Simulation summary

SmNi4Sn2 [I4/mcm], (100) surface, 7.6 Å film; MACE-MPA-0 (machine-learned potential); surface energy σ: 1.30 J m⁻²